Calculated properties

* Ni₂Al₃ [P3̄m1], O bound to the Al vacancy, lowest in energy of the symmetry-distinct Al sites, O–Al coordination number 3, one Ni atom shifted from Ni site to Al site: r2SCAN meta-GGA shortest O-Al distance 1.77 Å, distance of O from the nearest ideal Ni site (a vacated one) 1.17 Å
* a-In-Zn-O (cation ratio In:Zn = 1:3), O atom (neighbours Zn at 1.89 Å (which has 4 O), Zn at 2.07 Å (5 O), In at 2.10 Å (6 O), In at 2.42 Å (6 O); 2.61 Å from the defect) at interstitial H (charge -1; as H on metal; nearest metals Zn at 1.6 Å, Zn at 1.9 Å, In at 2.9 Å, Zn at 3.0 Å and Zn at 3.0 Å): r2SCAN meta-GGA (remark: not checked against measurements; a learned potential made the glass; usually not the lowest form at this charge; without the cell's charged background, about 0.2 eV higher per unit of positive charge; with the core hole its sign may differ) initial-state O 1s binding-energy shift (relative to its element's mean in the defect-free film) -0.67 eV, initial-state O 1s binding-energy shift (relative to the same atom without the defect) -0.65 eV
* gaseous W(SiMe3)F4, name: tetrafluoro(trimethylsilyl)tungsten: ωB97M-V//ωB97X-D3(BJ) (remark: not checked against measurements; a ground state's spin is unsure) adiabatic ionization energy 7.71 eV
* SiCl₂ adsorbed on the Rh (111) facet: detailed balance with unit sticking on rev-vdW-DF2 (remark: this method missed its lab check on binding energies) log10 of the desorption rate constant in s⁻¹ (200 °C) -18.5, log10 of the desorption rate constant in s⁻¹ (300 °C) -12.4, log10 of the desorption rate constant in s⁻¹ (400 °C) -8.1
* amorphous InGaZnO₄ with a low mass density of 5.24 g cm⁻³, Ga atom (bonded to 5 O at 1.86 to 2.25 Å), pristine, quenched model 2: LAK on r2SCAN geometries (remark: such values missed their lab check; a learned potential made the glass) quadrupole coupling C_Q of ⁷¹Ga -10.9 MHz
* reaction cyclo[CH2CH2CHCHCH]* → CpH* + H* on Si-terminated PtSi(011) (axes b < a < c): harmonic transition-state theory on optB88-vdW//rev-vdW-DF2 (remark: the same calculation in rev-vdW-DF2 missed its lab check on barriers) log10 of the forward rate constant in s⁻¹ (200 °C) 5.7, log10 of the forward rate constant in s⁻¹ (300 °C) 7.2, log10 of the forward rate constant in s⁻¹ (400 °C) 8.2, log10 of the backward rate constant in s⁻¹ (300 °C, per site at unit coverages) 2.3
* the aqueous cleavage of the Ti-N bond of Ti(OOH)(OH)2-NHTi(OH)3 (a cluster model of titanium nitride in peroxide) by H3PO4, 3 further explicit waters, etchant at 1 mol/L, a path on which the metal first binds the new group: ωB97M-V/SMD//B3LYP-D4 (remark: this method missed its lab check; the change with temperature is unreliable; the metal has fewer neighbors than in many solids, so may react far more easily than its film; the metal may hold too few waters; ωB97M-V's barriers on metals are below measured ones; forms with a further bridge, which can be much lower, were left out) Gibbs energy barrier at 80 °C (largest rise from the reactants or any minimum reached first) 38.4 kJ/mol, log10 of the Eyring rate per bond in s⁻¹ (80 °C, 1 mol/L of etchant) 7.2, Gibbs energy barrier at 160 °C (largest rise from the reactants or any minimum reached first) 56.7 kJ/mol, log10 of the Eyring rate per bond in s⁻¹ (160 °C, 1 mol/L of etchant) 6.1
* H_i near the interface of Si₀.₇₅Ge₀.₂₅ pseudomorphically grown on Si(001), 1.3 Å inside the Si₀.₇₅Ge₀.₂₅ from interface no. 1, bonded to 2 Si for the +1 charge state, to 1 Si for the -1 charge state: HISS (remark: one site in one model; shallow levels aren't counted; its depth differs with its charge) stable charge with the Fermi level at the VBM of Si0.75Ge0.25 1 e, stable charge with the Fermi level at the CBM of Si0.75Ge0.25 -1 e
* gaseous AlCl2(NCO), name: dichloro(isocyanato)aluminium: CCSD(T)//ωB97X-D3(BJ) (remark: not checked against measurements) vertical ionization energy 11.51 eV, adiabatic ionization energy 11.06 eV, adiabatic electron affinity 1.41 eV, anion vertical detachment energy 2.71 eV
* non-crystalline In–Ga–Zn oxide with [In]:[Ga]:[Zn] = 3:2:1, Ga atom (bonded to 4 O at 1.83 to 1.87 Å), pristine, quenched model 1: r2SCAN with semicore states (remark: such values missed their lab check; a learned potential made the glass) quadrupole coupling C_Q of ⁷¹Ga -16.4 MHz
* the reaction CCHO* → CCO* + H* on Mo(111): RPBE//rev-vdW-DF2 (remark: not checked against measurements) reaction energy (each species adsorbed separately) -0.29 eV
* reaction SiCl₃(NCO)(g) → SiCl₃(g) + NCO(g): r2SCAN-D4//ωB97X-D3(BJ) (remark: not checked against measurements) bond dissociation energy at 0 K 4.83 eV
* amorphous SiO₂ with a surface Si-CH₃ density of 4.1 nm⁻², C atom (in a molecule with no bond to the surface; bonded to N and 2 C; C-N 1.36 Å, C-C 1.39 to 1.41 Å) of intact adsorbed benzotriazole, adsorbed at an areal density of 0.69/nm²: r2SCAN+rVV10 (remark: one small patch, and a learned potential made the glass) height above the adsorbate-free surface's top heavy atom -1.6 Å
* a-Si₃N₄ slab terminated by NH₂ (4.3 nm⁻²) and NH (4.3 nm⁻²), reaction N-H* + Ti(NMe2)4 → N-Ti(NMe2)3* + HNMe2 (Ti(NMe2)4 = tetrakis(dimethylamido)titanium) at a full inhibitor layer of acetic acid (bound by AcOH + NH2* → C2H3O2* + NH3; 4.3 per nm²), less one molecule per cell,, 1.16 nm² supercell: rev-vdW-DF2//r2SCAN+rVV10 (remark: not checked against measurements; its edge-sharing tetrahedra may be unusually reactive; one patch of a glass that a learned potential made; the slab has a lower form) reaction energy (from the separated reactants to the adsorbed products) -0.04 eV, reaction energy (from the separated reactants to the separated products) -0.50 eV
* gaseous Te(NMe2)2, name: bis(dimethylamido)tellurium: binary-encounter-Bethe (BEB) theory on Hartree-Fock orbitals with an ωB97M-V threshold (remark: not checked against measurements) total electron-impact ionization cross section at 50 eV 19.3 Å², total electron-impact ionization cross section at 70 eV 20.2 Å², total electron-impact ionization cross section at 100 eV 19.5 Å², total electron-impact ionization cross section at 200 eV 15.2 Å², total electron-impact ionization cross section at 500 eV 8.83 Å², total electron-impact ionization cross section at 1000 eV 5.32 Å²
* amorphous Al₃Sc (a-Al₃Sc), rapidly cooled from the liquid state: DFT (PBEsol) (remark: a learned potential made the glass) density of states at the Fermi level 0.55 states/(eV atom), energy above the Pm-3m crystal 0.245 eV/atom
* gaseous InMe2(dmp), name: (3-dimethylaminopropyl)dimethylindium (DADI): ωB97M-V//ωB97X-D3(BJ) change in the cation's energy on relaxing from the neutral's geometry -1.04 eV
* w-GaN:Yb with Yb at 8.33% of cation sites, unstressed, disorder represented by a single Ga₄₄Yb₄N₄₈ quasirandom cell: r2SCAN meta-GGA (remark: not checked against measurements) lattice constant a 3.231 Å, lattice constant c 5.217 Å
* hydrogenated amorphous silicon carbonitride (SiCN:H) with 39% H (modelled as Si36N22C28H54), reaction Si-N + NH3 → Si-NH2 + H-N of one molecule with one Si-N bond, at one 1.77 Å bond picked for a low transition state, with the attacked Si bonded to 2 N and 2 C, and the leaving N to 1 H and 2 Si at angles of 116° and 118° to the bond, with the molecule beside it, before it reacts: r2SCAN+rVV10 (remark: the glass is a bond-switching model) distance from the attacked Si to the leaving N 1.76 Å, distance from the attacked Si to the molecule's N 4.14 Å, distance from the molecule's N to the transferred H 1.02 Å, distance from the leaving N to the transferred H 3.76 Å
* gaseous Ru(CO)(CNMe)⁺, doublet, cation of: carbonyl(methyl isocyanide)ruthenium: B2GP-PLYP-D3(BJ)//ωB97X-D3(BJ) electronic energy of the quartet relative to the doublet 0.27 eV
* pair of neutral Be and Si atoms in vacuum, lowest-energy state found, classical scattering from the repulsive branch, Si incident on Be at rest, as a function of laboratory energy: scalar-relativistic r2SCAN (remark: not checked against measurements) nuclear stopping cross section (at 412 eV) 239 eV Å², nuclear stopping cross section (at 1235 eV) 344 eV Å², nuclear stopping cross section (at 4116 eV) 431 eV Å², nuclear stopping cross section (at 12349 eV) 409 eV Å²
* isolated W adatom on W(110) with 0.25 ML of Ge substituted into the surface layer: r2SCAN+rVV10 (remark: the added element's arrangement is assumed) distance to the nearest W atom (at its lowest site) 2.44 Å, height above the clean surface's outermost atom (at its lowest site) 1.29 Å, Bader charge (at its lowest site) -0.16 e, magnitude of its Hirshfeld spin moment (at its lowest site) 0.00 μB
* alpha-aluminum oxide [R3̄c], Nᵢ diffusion, path: the lowest for long-range travel, charge +3: HSE06 hybrid DFT (remark: depends on the cell's size; not checked against measurements) migration barrier 3.23 eV, migration volume (positive if pressure raises the barrier) 5.0 Å³, slope of the migration barrier with tensile biaxial strain in the (001) plane -361 meV/%, slope of the migration barrier with tensile strain under uniaxial stress along [100] (minimum over orientations) -202 meV/%, slope of the migration barrier with tensile strain under uniaxial stress along [100] (maximum over orientations) -25 meV/%
* one rhodium atom on an unsupported 1H-WS₂ monolayer with two neighbouring columns of sulfur removed, as adsorbed, periodic sheet model with 77 atoms: HSE06+rVV10 on r2SCAN+rVV10 geometries highest filled level relative to the vacuum (on the atom's side) -5.85 eV, lowest empty level relative to the vacuum (on the atom's side) -4.61 eV